DFT results

When P segregated to the coincidence interface between Cu(111) and C-terminated 3C-SiC(-1-1-1) (most stable solute position, Γ = 1/0.72 atoms/nm², 13:9 interface supercell, twisted by 13.9°, SiC lattice strained -1.4% and -1.4%) is calculated with r²SCAN (remark: an idealized interface, with no sites tried inside the SiC), the shortest P-C distance from the solute is 1.85 Å, the shortest P-Cu distance from the solute is 2.51 Å, the Bader charge of the P solute is 0.00 e and the Voronoi volume of the P solute is 11.2 Å³.